We ran HSE06 at r2SCAN's lattice on C on O's site next to Sn on Hf's site in monoclinic HfO2 (space group P21/c) (charge +2, at a 3-fold site of O, C1 symmetry) and found that its interatomic distance d_C–O from the defect C, averaged over 2 adjacent O atoms is 1.406 angstrom.
We ran HSE06 at r2SCAN's lattice on a carbon substitutional on oxygen adjacent to a magnesium substitutional on gallium in beta-Ga₂O₃ (charge +2, at a 6-fold site of Ga and a 3-fold site of O, C1 symmetry) and found that its interatomic distance d_C–O from the defect C, averaged over 2 adjacent O atoms is 1.385 angstrom.